{"compound": "BaSrCo4O8", "space_group": "Imm2", "method": "PBE+U", "average volume per atom [Å3/atom]": 15.0}
{"compound": "HfTaGe2", "space_group": "P4/mmm, #123", "method": "r²SCAN", "density ρ [g cm⁻³]": 11.19, "average nearest-neighbor distance [Å]": 2.649, "unit cell dimension a [Å]": 3.759, "c [Å]": 5.299, "average Ge-site bond length (6 nearest neighbors) [Å]": 2.655}
{"compound": "LiB", "space_group": "P63/mmc, #194", "method": "GGA-PBE", "DOS near EF (about ±0.2 eV) [states/eV per atom]": 0.140}
{"compound": "WS3", "space_group": "P6/mmm, #191", "method": "r²SCAN", "DOS near EF (about ±0.4 eV) [states/eV per atom]": 0.478}